r2SCAN+rVV10 predicts that ReZrTe [P4/nmm] has a volume of 21.8 Å³/atom.